Simulation summary

Task: estimate the HSE result for S on Si's site next to Se on Si's site in diamond cubic Si in Fd-3m (in its lowest form at each charge) (remark: a charge isn't stable at this strain).
Answer: charge transition level ε(+1/0) relative to the VBM at +2% biaxial strain in the (001) plane, most favorable defect orientation 0.815 eV